rev-vdW-DF2//r²SCAN+rVV10 gives a full inhibitor layer of pentanenitrile (bound by BuCN → C5H8N* + ½ H2) on bare Mo(110) (1.54 nm² cell, 2.6 molecules per nm²) (remark: r2SCAN+rVV10 missed its lab check on layers' densities and losses) an average reaction energy per molecule of -2.81 eV and a reaction energy for reinstating the most weakly bound molecule in the layer of -2.29 eV.

r²SCAN+rVV10 gives a full inhibitor layer of imidazole (bound by imidazole → imidazole*) on amorphous Al2O3 with 7.2 OH per nm² (1.11 nm² cell, 1.8 molecules per nm²) (remark: this method missed its lab check on layers' densities and losses; one more molecule would fit; one patch of a glass that a learned potential made; the slab has a lower form) an average reaction energy per molecule of -1.31 eV and a reaction energy for reinstating the most weakly bound molecule in the layer of -1.12 eV.

ωB97M-V//r²SCAN+rVV10 predicts that a full inhibitor layer of butylamine (bound by BuNH2 + OH* → C4H10N* + H2O) on amorphous HfO₂ surface bearing 6.7 OH groups per nm² (supercell area 1.19 nm², surface density 4.2 molecules per nm²) (remark: r2SCAN+rVV10 missed its lab check on layers' densities and losses; one patch of a glass that a learned potential made; the full layer is unfavourable at 200 °C and 100 Pa) has an average reaction energy per molecule of 0.29 eV and a reaction energy for reinstating the most weakly bound molecule in the layer of 0.27 eV.

r²SCAN+rVV10 gives a full inhibitor layer of FC6H4NH2 (bound by FC6H4NH2 + OH* → C6H5NF* + H2O) on amorphous SiO2 with 4.1 OH per nm² (1.45 nm² cell, 3.4 molecules per nm²) (remark: this method missed its lab check on layers' densities and losses; one patch of a glass that a learned potential made; the full layer is unfavourable at 200 °C and 100 Pa; the slab has a lower form; this layer may not form) an average reaction energy per molecule of 0.19 eV and a reaction energy for reinstating the most weakly bound molecule in the layer of 0.33 eV.

optB88-vdW//r²SCAN+rVV10 gives a full inhibitor layer of butylamine (bound by BuNH2 → C4H10N* + ½ H2) on pristine W(110) (supercell area 1.48 nm², surface density 6.1 molecules per nm²) (remark: r2SCAN+rVV10 missed its lab check on layers' densities and losses; this form may be reached only by further steps) an average reaction energy per molecule of -1.62 eV and a reaction energy for reinstating the most weakly bound molecule in the layer of -1.13 eV.

optB88-vdW//r²SCAN+rVV10 gives a full inhibitor layer of butylamine (bound by BuNH2 → C4H10N* + ½ H2) on TiN (100), bare (supercell area 1.78 nm², surface density 5.6 molecules per nm²) (remark: r2SCAN+rVV10 missed its lab check on layers' densities and losses) an average reaction energy per molecule of -1.07 eV and a reaction energy for reinstating the most weakly bound molecule in the layer of -1.30 eV.

RPBE//r²SCAN+rVV10 gives a full inhibitor layer of 2,2,6,6-tetramethyl-3,5-heptanedione (enol) (bound by Hthd → C11H19O2* + ½ H2) on pristine Cu(111) (supercell area 1.48 nm², surface density 1.3 molecules per nm²) (remark: r2SCAN+rVV10 missed its lab check on layers' densities and losses) an average reaction energy per molecule of 1.65 eV and a reaction energy for reinstating the most weakly bound molecule in the layer of 1.78 eV.

r²SCAN+rVV10 gives a full inhibitor layer of trichloro(propyl)silane (bound by Si(nPr)Cl3 → SiC3H7Cl* + 2 Cl*) on pristine Ru(0001) (supercell area 1.57 nm², surface density 1.3 molecules per nm²) (remark: this method missed its lab check on layers' densities and losses; the first product reacted further) an average reaction energy per molecule of -4.25 eV and a reaction energy for reinstating the most weakly bound molecule in the layer of -4.21 eV.

r²SCAN+rVV10 predicts that a full inhibitor layer of acetic acid (bound by AcOH + NH2* → C2H3O2* + NH3) on amorphous Si3N4 with 4.3 NH2 and 4.3 NH per nm² (1.16 nm² cell, 4.3 molecules per nm²) (remark: this method missed its lab check on layers' densities and losses; one patch of a glass that a learned potential made; the slab has a lower form) has an average reaction energy per molecule of -0.56 eV and a reaction energy for reinstating the most weakly bound molecule in the layer of -0.46 eV.

HSE06-D3(BJ)//r²SCAN+rVV10 predicts that a full inhibitor layer of trimethoxy(propyl)silane (bound by Si(nPr)(OMe)3 + H* → SiC5H13O2* + CH4O) on amorphous Ta₂O₅ surface bearing 4.7 OH groups per nm² (supercell area 1.27 nm², surface density 1.6 molecules per nm²) (remark: r2SCAN+rVV10 missed its lab check on layers' densities and losses; one patch of a glass that a learned potential made; the slab has a lower form) has an average reaction energy per molecule of -1.36 eV and a reaction energy for reinstating the most weakly bound molecule in the layer of -1.15 eV.